DFT results

| Formula | Case | Method | Remark | Result |
|---|---|---|---|---|
| ZnO | pair made of F substituting for O and a Zn vacancy, charge +1, spin 1, about Cs symmetry, nucleus: O with 4 Zn at 1.95 to 1.98 Å, 3.03 Å from the atom with the most spin, mean of 2 alike | r²SCAN on HSE06 geometries | - | ¹⁷O quadrupole coupling constant -0.67 MHz; N↑ − N↓ in the atom's Voronoi cell 0.039 electrons |
| isolated neutral Lu–Bi diatomic system | lowest-energy electronic state found | scalar-relativistic r²SCAN | - | highest occupied orbital eigenvalue εH at 0.45 Å -4.33 eV; highest occupied orbital eigenvalue εH at 0.5 Å -3.01 eV; highest occupied orbital eigenvalue εH at 0.6 Å -4.14 eV; highest occupied orbital eigenvalue εH at 0.7 Å -5.08 eV; highest occupied orbital eigenvalue εH at 0.8 Å -5.03 eV; highest occupied orbital eigenvalue εH at 0.9 Å -4.90 eV |
| amorphous Si3N4 with surface densities of 4.3 NH2 and 4.3 NH per nm² | reaction N-H* + MoO2Br2 → N-MoO2Br* + HBr at a full inhibitor layer of acetic acid (bound by AcOH + NH2* → C2H3O2* + NH3; 4.3 per nm²), less one molecule per cell,, 1.16 nm² supercell, gas pressure 10 Pa | transition-state theory on r²SCAN+rVV10 | not checked against measurements; its edge-sharing tetrahedra may be unusually reactive; one patch of a glass that a learned potential made; the slab has a lower form; with estimated vibrations | common logarithm of the net per-site reaction rate in s⁻¹ at 250 °C, competition from other reactions ignored 0.1; common logarithm of the net per-site reaction rate in s⁻¹ at 400 °C, competition from other reactions ignored -0.1; common logarithm of the net per-site reaction rate in s⁻¹ at 550 °C, competition from other reactions ignored -0.2 |
| the gas-phase dissociative electron attachment e⁻ + CoI(CO)3 → Co(CO)3⁻ + I | - | B2GP-PLYP-D3(BJ)//ωB97X-D3(BJ) | not checked against measurements; the double hybrid and the other functionals disagree; a ground state's spin is unsure | minimum energy thermochemically required for the reaction at 0 K -2.29 eV |